Formula & Symmetry & Case & Functional & Near-Fermi-level density of states (DOS, window half-width ≈ 0.2 eV) [states/eV per atom] \\
\hline
rhombohedral In$_{4}$AlN$_{2}$As$_{3}$ & R3m, #160 & at the lattice parameters of Ga$_{4}$AlN$_{2}$As$_{3}$ & DFT (PBEsol) & 0.162 \\